Computed values

1. LaScGe (space group I4/mmm): DFT (PBEsol) atomic volume 25 Å3/atom
2. ordered Hf0.5Zr0.5N (space group P-6m2): DFT (PBEsol) (remark: without LO-TO splitting) ω_max(Γ) 656 cm^-1
3. ordered Sn0.5Ge0.5Se2, 2D sheet: hybrid DFT (HSE06) calculated energy band gap 0.9 eV
4. SnSi4C5 (space group I-4), neutral C-on-Si antisite, 40-atom cell, from the pure elements: PET-OMat-S (machine-learned potential) formation energy 3.7 eV
5. InBP2 (space group P3m1): WC density of states within about 0.2 eV of the Fermi energy 0.128 states/eV per atom
6. K3PtO2 (space group P42/mnm), (100) surface, 9.4 Å film: rev-vdW-DF2 (remark: doubtful: it includes the strain energy of another functional's geometry) surface energy σ 0.6 J/m2
7. In4GaAlAs6 (space group P1), neutral In vacancy (site 2 of 4), 36-atom cell, from the pure elements: PBE+D3 (remark: doubtful: it includes the strain energy of another functional's geometry) formation energy 2.5 eV
8. In2Al2P3As (space group P1), neutral As vacancy, under +0.5% of biaxial strain in the (001) plane (on the ordered crystal's own axes), 32-atom cell, from the pure elements: MACE-MPA-0 (machine-learned potential) formation energy 2.6 eV
9. MgZn2Se3 (space group Imm2), (010) surface, 18.3 Å film: TPSS calculated min. direct gap 2.127 eV
10. KHg2 (space group Imma), La replacing K, 1 out of 8: DFT (PBEsol) density of states within about 0.4 eV of the Fermi energy 0.562 states/eV per atom
11. Ta2WN3 (space group P-62m): DFT (PBE) density of states within about 0.2 eV of the Fermi energy 0.488 states/eV per atom
12. ordered Hf0.5Zr0.5O2 (space group P2_1/m): DFT (PBEsol) calculated energy band gap 4.2 eV